Simulation summary

AlIrY (space group Imma), Zn at the Al position, 25% Zn substitution by WC => average DOS within approximately ±0.4 eV of the Fermi level 0.613 states/eV per atom
CGeSi2 (space group R3m) by LDA => average DOS within approximately ±0.4 eV of the Fermi level 0.183 states/eV per atom
tantalum trialuminide (TaAl3) (space group Pm-3m) by PBE => average DOS within approximately ±0.4 eV of the Fermi level 0.558 states/eV per atom
C2NbY (space group R-3m), neutral Nb-on-Y antisite, supercell of 28 atoms by PBEsol => average DOS within approximately ±0.4 eV of the Fermi level 0.242 states/eV per atom
C2Mo3Si2Ti (space group P3m1), Fe at the Mo position (site 2 of 3), 16.7% Fe substitution by optB86b-vdW => average DOS within approximately ±0.4 eV of the Fermi level 0.514 states/eV per atom
C3GeSi3Sn (space group P3m1) by PBE => average DOS within approximately ±0.4 eV of the Fermi level 0.116 states/eV per atom
NbS8TaW2 (space group P1), Mo at the W position (site 2 of 2), 1/4 substitution by GFN1-xTB (tight binding) => average DOS within approximately ±0.4 eV of the Fermi level 0.604 states/eV per atom
Al2CuNi (space group P2/m), Zn at the Al position (next to 6 Al, 2 Cu and 4 Ni), 1/16 substitution by PBE => average DOS within approximately ±0.4 eV of the Fermi level 0.366 states/eV per atom